orthorhombic thallium copper iron oxide (TlCuFe2O4) [#42]; r2SCAN+rVV10; magnetic moment: 0.00 μB/atom
monoclinic B2F4 [#14]; optB86b-vdW; magnetic moment: 0.00 μB/atom